Calculated properties

Q: What does transition-state theory on HSE06-D3(BJ)//r2SCAN+rVV10 give for the reaction SiH2Cl2(g) → SiHCl2* + H* (dissociative adsorption) at the two atoms of one dimer (bare Si and bare Si) on clean silicon (001) 2×1 surface under an equibiaxial in-plane strain of −1.5% (2.29 nm² simulation cell) (remark: r2SCAN+rVV10 missed its lab check on barriers)?
A: The log10 of the rate of crossing the barrier in s⁻¹ (from the gas at 1 Torr, per free site, 400 °C) is 3.5, the log10 of the rate of crossing the barrier in s⁻¹ (from the gas at 1 Torr, per free site, 600 °C) is 3.0, the log10 of the rate of crossing the barrier in s⁻¹ (from the gas at 1 Torr, per free site, 800 °C) is 2.8, the log10 of the rate of crossing the barrier in s⁻¹ (from the gas at 1 Torr, per free site, 1000 °C) is 2.6, the log10 of the rate constant of crossing the barrier in s⁻¹ (from the adsorbed state, 400 °C) is 9.8 and the log10 of the rate constant of crossing the barrier in s⁻¹ (from the adsorbed state, 600 °C) is 10.3.

Task: estimate the transition-state theory on HSE06-D3(BJ)//r2SCAN+rVV10 result for the etch step (*Ge)2(*SiH)GeH + NF2(g) → (*Ge)2(*SiH)Ge• + NHF2(g) (NF2• taking H) on H/Si0.5Ge0.5(100)-(2×1) at a coverage of one H on each dimer atom (lateral cell size: 1.22 nm²) (remark: this method missed its lab check on barriers; one random arrangement of the alloy; semilocal DFT tends to lower or remove radicals' barriers).
Answer: log10 of the rate of crossing the barrier in s⁻¹ (from the gas at 1 Torr, per free site, 25 °C) -2.1, log10 of the rate of crossing the barrier in s⁻¹ (from the gas at 1 Torr, per free site, 250 °C) -0.1, log10 of the rate of crossing the barrier in s⁻¹ (from the gas at 1 Torr, per free site, 600 °C) 1.2 and log10 of the rate constant of crossing the barrier in s⁻¹ (from the adsorbed state, 25 °C) 6.7

Task: estimate the transition-state theory on RPBE//r2SCAN+rVV10 result for the etch step (*O)3Si(OH) + COF2(g) → (*O)3SiF + COF(OH)(g) (COF2 replacing OH) on SiO2(101) (α-cristobalite) with a surface hydroxyl density of 4.9 nm⁻² in the form of single silanols (in-plane supercell area: 1.63 nm2) (remark: r2SCAN+rVV10 missed its lab check on barriers).
Answer: log10 of the rate of crossing the barrier in s⁻¹ (from the gas at 1 Torr, per free site, 25 °C) -24.7, log10 of the rate of crossing the barrier in s⁻¹ (from the gas at 1 Torr, per free site, 250 °C) -14.1 and log10 of the rate of crossing the barrier in s⁻¹ (from the gas at 1 Torr, per free site, 600 °C) -8.4

Q: What does transition-state theory on HSE06-D3(BJ)//r2SCAN+rVV10 with a ωB97M-V cluster correction give for the reaction C-H* + MoO2Cl2 → C-MoO2Cl* + HCl (ligand exchange on a hydrogen-ended surface) on diamond(111), with one H on each top C atom (0.88 nm² simulation cell) (remark: not checked against measurements)?
A: The log10 of the rate of crossing the barrier in s⁻¹ (from the gas at 1 Torr, per free site, 100 °C) is -44.1, the log10 of the rate of crossing the barrier in s⁻¹ (from the gas at 1 Torr, per free site, 200 °C) is -34.4, the log10 of the rate of crossing the barrier in s⁻¹ (from the gas at 1 Torr, per free site, 300 °C) is -28.1 and the log10 of the rate of crossing the barrier in s⁻¹ (from the gas at 1 Torr, per free site, 400 °C) is -23.6.

Task: estimate the transition-state theory on HSE06-D3(BJ)//r2SCAN+rVV10 result for the etch step (*Ge)3GeCl + H(g) → (*Ge)2GeHCl + *Ge• (H• breaking the Ge-Ge back bond) on (111) surface of germanium with one Cl atop every top-layer Ge atom (in-plane supercell area: 1.25 nm2) (remark: this method missed its lab check on barriers; semilocal DFT tends to lower or remove radicals' barriers; the saddle may be that of another motion).
Answer: log10 of the rate of crossing the barrier in s⁻¹ (from the gas at 1 Torr, per free site, 25 °C) 1.8, log10 of the rate of crossing the barrier in s⁻¹ (from the gas at 1 Torr, per free site, 250 °C) 3.2 and log10 of the rate of crossing the barrier in s⁻¹ (from the gas at 1 Torr, per free site, 600 °C) 4.0

Task: estimate the transition-state theory on HSE06-D3(BJ)//r2SCAN+rVV10 result for the etch step (*N)2ZrF2 + H2O(g) → (*N)ZrF2(OH) + *NH (H2O breaking the Zr-N back bond; once the site has reacted with 1 HF; Zr in place of the reacting Si atom; the site also has a dative bond to *NH; the site also has a dative bond to *NH2) on β-Si3N4(0001) with surface group densities of 6.0 nm⁻² for NH2 and 6.0 nm⁻² for NH (lateral cell size: 1.50 nm²) (remark: r2SCAN+rVV10 missed its lab check on barriers).
Answer: log10 of the rate of crossing the barrier in s⁻¹ (from the gas at 1 Torr, per free site, 25 °C) -11.0, log10 of the rate of crossing the barrier in s⁻¹ (from the gas at 1 Torr, per free site, 250 °C) -5.7, log10 of the rate of crossing the barrier in s⁻¹ (from the gas at 1 Torr, per free site, 600 °C) -2.7, log10 of the rate constant of crossing the barrier in s⁻¹ (from the adsorbed state, 25 °C) -9.9, log10 of the rate constant of crossing the barrier in s⁻¹ (from the adsorbed state, 250 °C) -0.7 and log10 of the rate constant of crossing the barrier in s⁻¹ (from the adsorbed state, 600 °C) 4.2

Q: What does transition-state theory on RPBE//r2SCAN+rVV10 give for the reaction H(g) + Cl* → HCl(g) (abstraction by a radical) at a surface Si atom on Cl-covered Si(001)-2×1, with one P atom just under the site (2.36 nm² cell) (remark: r2SCAN+rVV10 missed its lab check on barriers)?
A: The log10 of the rate of crossing the barrier in s⁻¹ (from the gas at 1 Torr, per free site, 400 °C) is 4.2, the log10 of the rate of crossing the barrier in s⁻¹ (from the gas at 1 Torr, per free site, 600 °C) is 4.7, the log10 of the rate of crossing the barrier in s⁻¹ (from the gas at 1 Torr, per free site, 800 °C) is 5.0 and the log10 of the rate of crossing the barrier in s⁻¹ (from the gas at 1 Torr, per free site, 1000 °C) is 5.2.